First-principles data

Q: What does rVV10 give for Ti2Ge (I4/mcm) (remark: doubtful: it includes the strain energy of another functional's geometry)?
A: The energy relative to the P-62m phase is 61.44 meV atom⁻¹.